DFT results

RPBE run on diffusion of the interstitial H in bulk C54 TiSi2 (remark: the same calculation in r2SCAN missed its lab check) finished: migration barrier = 0.38 eV
GGA-PBEsol run on diffusion of the pair of substitutional S and a vacancy on Ni sites along the Σ5 (210)[001] symmetric tilt grain boundary in CsCl-type NiAl (remark: not checked against measurements; a lower path may exist) finished: migration barrier (along [1-20]) = 2.50 eV
r²SCAN run on diffusion of the pair of substitutional P and a vacancy on Rh sites along the Σ5 (310)[001] symmetric tilt grain boundary in CsCl-type RhAl (remark: not checked against measurements) finished: migration barrier (along [001]) = 2.03 eV
r²SCAN run on V2N in P-31m, vacancy-assisted Ge migration, on V's site, paired with a vacancy of V (remark: not checked against measurements; activation energies built on it missed their lab check) finished: migration barrier (within the (001) plane) = 3.28 eV, upper bound on the migration barrier (in all three dimensions) = 3.36 eV, top of the highest hop in which the guest moves (above the lowest guest-vacancy pair) = 3.28 eV